formula; symmetry; system; method; remark; result; expt.
TiO3; Cmcm; -; r2SCAN+D3(BJ); doubtful; hole mass (harmonic mean over directions) 3.439 m_e; -
SnReS2Se2; C2/m; -; r2SCAN+rVV10; -; net magnetic moment 0.43 μB/atom; -
Pd8Sn3; C2/m; -; HSE; doubtful: the average over energy may be far from the value at the Fermi level itself, and can even change the other way; density of states within about 0.4 eV of the Fermi level 0.296 states/eV per atom; -
PdNi2AuIn2; Cmmm; -; r²SCAN; -; volume 17.7 Å³/atom; -
Ta2WMoN4; P3m1; under 4 GPa; r²SCAN; -; change in volume -1.087 %; -
Cs2Li2RhO4; Immm; +2% (001) biaxial strain; GGA-PBEsol; -; "density of states within about 0.2 eV of the Fermi level 0.388 states/eV per atom; spin polarisation near the Fermi level -90.89 %; largest spin moment on one atom 0.537 μB; energy relative to the unstrained cell 4.818 meV/atom; mean in-plane stress, positive in tension 2.723 GPa"; -
Ba2PbTeO6; C2/m; -; r²SCAN; doubtful: two programs disagree under PBEsol; calculated band gap 2.39 eV; -
NbSn; Pm-3m; -; optPBE-vdW; -; formation energy 0.17 eV/atom; -
ferroelectric LiTaO3; -; under +2.25% shear between [0001] and [11-20]; r²SCAN; -; calculated smallest direct gap 4.299 eV; unstrained LiTaO3 (R3c): smallest direct gap = 4.9 eV (298 K)
C10H22MnN4O16P4; P-1; -; r2SCAN+rVV10; doubtful; mean electron effective mass 7.46 m_e; -
Al4SbAs3; Amm2; -; WC; -; hole mass (harmonic mean over directions) 0.214 m_e; -
Li2TiN2; P-3m1; -; RPA@r2SCAN; -; formation energy -1.12 eV/atom; -
Sr2UMgO6; Fm-3m; -; GGA-PBEsol; without LO-TO splitting; highest zone-center phonon frequency 797 cm-1; -
NbO2; I41/amd; -; r²SCAN; -; bulk modulus 200 GPa; NbO2 (tetragonal, I41/a): bulk modulus = 234.55 GPa (298 K, isothermal, Hill average from single-crystal constants, ultrasonic pulse)
B-Ta2O5; C2/c; -1.5% axial strain in the [100] direction; evGW@r2SCAN; -; calculated band gap 5.41 eV; unstrained Ta2O5 (phase not stated): band gap = 4.2 eV (300 K)
Nb4GaC3; P63/mmc; -1.6% (0001) biaxial strain; r²SCAN; -; volume 12.6 Å³/atom; -
La5Nb2O12; C2/m; +0.75% uniaxial strain along [100]; vdW-DF-cx; -; density of states within about 0.4 eV of the Fermi level 0.112 states/eV per atom; -
TaPd; P4/nmm; +3% (001) biaxial strain; rSCAN; -; "density of states within about 0.2 eV of the Fermi level 0.541 states/eV per atom; mean Fermi velocity 4.449 10⁵ m/s"; -
KSnP; P63mc; -; LDA; -; lowest optical phonon at the zone centre (negative if imaginary) 43.39 cm⁻¹; -
Ni4Ge; P-1; -; HSE; doubtful: it includes the strain energy of another functional's geometry; formation energy -0.08 eV/atom; -
PbCO3; Pmmn; under 8 GPa; HSE; doubtful; hole mass (harmonic mean over directions) 2.194 m_e; -
ScIr2Al; Fm-3m; -; r²SCAN; -; bulk modulus 213 GPa; -
MgLa2CrO6; R-3; -; LDA+U; -; largest spin moment on one atom 2.259 μB; -
RbKPb2P2; P3m1; -; r2SCAN+SOC; -; mean electron effective mass 0.28 m_e; -